{"formula": "SbBr3", "sg": "#148", "xc": "r2SCAN+rVV10", "¹²¹Sb Mössbauer quadrupole coupling [mm/s]": 4.28}